| Compound | Case | Functional | Remark | Enthalpy at 298 K relative to the separated reactants [kJ/mol] |
|---|---|---|---|---|
| post-reactive complex in the gas-phase abstraction reaction of WF$_6$ with CH$_3$ to give WF$_5$ and CH$_3$F | doublet | PW6B95-D3(BJ)//ωB97X-D3(BJ) | not checked against measurements; strong spin-orbit coupling is left out | -33.3 |
| pre-reaction complex of the gas-phase oxidative addition RhCl(CO) + CH$_4$ → RhH(CH$_3$)Cl(CO) | triplet | r2SCAN-D4//ωB97X-D3(BJ) | not checked against measurements; a structure keeps a stray imaginary mode | -14.5 |
| exit-channel complex of the gas-phase NbF$_5$ + H → NbF$_4$ + HF abstraction | doublet | PBE0-D3(BJ)//ωB97X-D3(BJ) | not checked against measurements | -76.5 |
| product complex for the gas-phase protonolysis reaction Co(CH$_2$CHCH$_2$)(CO)$_3$ + HCOOH → Co(HCOO)(CO)$_3$ + CH$_3$CHCH$_2$ | singlet | ωB97M-V//ωB97X-D3(BJ) | not checked against measurements | -41.6 |
| product complex of the gas-phase ligand exchange Pt(acac)2 + AlH3 → PtH(acac) + AlH2(acac) | singlet; acac: acetylacetonate | PBE0-D3(BJ)//ωB97X-D3(BJ) | not checked against measurements | -196.6 |
| reactant complex of the gas-phase oxidative addition Rh(acac) + N2H4 → Rh(acac)(NH2)2 | triplet; acac: acetylacetonate | r2SCAN-D4//ωB97X-D3(BJ) | not checked against measurements; a ground state's spin is unsure | -137.1 |
| post-reaction complex in the gas-phase reaction of H$_2$O with Si(OCH$_3$)(OSiH$_3$)$_3$ to give CH$_3$OH and Si(OH)(OSiH$_3$)$_3$ | singlet; second reactant: a molecular model of a methoxy group; surface modeled: silica | PW6B95-D3(BJ)//ωB97X-D3(BJ) | not checked against measurements | -26.7 |
| reactant complex of the gas-phase reaction HfCp2Cl2 + Si(OH)2(OSiH3)2 → Hf(OSi(OH)(OSiH3)2)CpCl2 + CpH | singlet; second reactant: a molecular model of a geminal silanol; surface modeled: silica | PW6B95-D3(BJ)//ωB97X-D3(BJ) | not checked against measurements | -43.6 |
| the reactant complex of the gas-phase protolysis CuCl + HCOOH → Cu(HCOO) + HCl | singlet | ωB97M-V//ωB97X-D3(BJ) | not checked against measurements | -116.4 |
| prereactive complex in the gas-phase abstraction reaction of InCl$_3$ with CH$_3$ forming InCl$_2$ and CH$_3$Cl | doublet | PW6B95-D3(BJ)//ωB97X-D3(BJ) | not checked against measurements | -41.8 |
| an intermediate of the gas-phase ligand exchange RhCl3 + Al(CH3)3 → Rh(CH3)Cl2 + Al(CH3)2Cl | singlet, with both the old and the new bonds, off the path | PBE0-D3(BJ)//ωB97X-D3(BJ) | not checked against measurements; a ground state's spin is unsure | -191.4 |
| reactant complex of the gas-phase reaction MoOF4 + Si(OH)3(Si(OH)3) → MoO(Si(OH)3)F3 + SiF(OH)3 | singlet; second reactant: a molecular model of an oxygen vacancy, which is an Si-Si bond; surface modeled: silica | PBE0-D3(BJ)//ωB97X-D3(BJ) | not checked against measurements | -76.5 |
| the product complex of the gas-phase silylation Hf(N(CH3)2)4 + SiH4 → Hf(N(CH3)2)3(SiH3) + HN(CH3)2 | singlet | PBE0-D3(BJ)//ωB97X-D3(BJ) | not checked against measurements | 6.9 |
| complex of GaH(CH$_3$)$_2$ with AlH$_2$(CH$_3$) formed when Ga(CH$_3$)$_3$ and AlH$_3$ exchange ligands in the gas phase | singlet | PBE0-D3(BJ)//ωB97X-D3(BJ) | not checked against measurements | -145.3 |
| post-reactive complex in the gas-phase abstraction reaction of InCl$_3$ with SiH$_3$ to give InCl$_2$ and SiH$_3$Cl | doublet | r2SCAN-D4//ωB97X-D3(BJ) | not checked against measurements | -121.9 |
| the reactant complex of the gas-phase abstraction GeCl2 + H → GeCl + HCl | doublet | PBE0-D3(BJ)//ωB97X-D3(BJ) | not checked against measurements | -144.5 |
| reactant-side complex (gas-phase insertion, ScCl$_3$ + SiCl$_2$ → Sc(SiCl$_3$)Cl$_2$) | singlet | PBE0-D3(BJ)//ωB97X-D3(BJ) | not checked against measurements | -127.5 |
| product complex of the gas-phase protolysis Rh(EtCp)(CO)2 + HI → RhI(CO)2 + EtCpH | singlet; EtCpH: 1-ethylcyclopentadiene | PW6B95-D3(BJ)//ωB97X-D3(BJ) | not checked against measurements | -49.8 |
| reactant complex of the gas-phase reaction Hf(N(CH3)2)3Cp + Si(NH2)4 → Hf(NHSi(NH2)3)(N(CH3)2)2Cp + HN(CH3)2 | singlet; second reactant: a molecular model of an amino group; surface modeled: silicon nitride | r2SCAN-D4//ωB97X-D3(BJ) | not checked against measurements | -29.4 |
| the reactant complex of the gas-phase reaction Ru(chd)(CO)2 + HOSiH2OSiH2OH → RuH(OSiH2OSiH2OH)(chd)(CO)2 | singlet; second reactant: a molecular model of a pair of neighbouring silanols; surface modeled: silica; chd: 1,3-cyclohexadiene | PW6B95-D3(BJ)//ωB97X-D3(BJ) | not checked against measurements | -112.2 |
| product complex of the gas-phase ligand exchange Co(CH2CHCH2)(CO)3 + SiH3N(CH3)2 → Co(N(CH3)2)(CO)3 + SiH3CH2CHCH2 | singlet | ωB97M-V//ωB97X-D3(BJ) | not checked against measurements | 95.4 |
| reactant adduct in the vapor-phase protolysis step CoCl$_2$ + N$_2$H$_4$ → Co(NH$_2$NH)Cl + HCl | quartet | ωB97M-V//ωB97X-D3(BJ) | not checked against measurements | -120.9 |
| product complex of the gas-phase reaction Hf(CH3O)(MeCp)2(CH3) + HOSiH2OSiH2OH → Hf(OSiH2OSiH2OH)(MeCp)2(CH3) + CH3OH | singlet; second reactant: a molecular model of a pair of neighbouring silanols; surface modeled: silica | ωB97M-V//ωB97X-D3(BJ) | not checked against measurements | -83.5 |
| the product complex of the gas-phase abstraction WOF4 + H → WOF3 + HF | doublet | PW6B95-D3(BJ)//ωB97X-D3(BJ) | not checked against measurements; strong spin-orbit coupling is left out | -72.2 |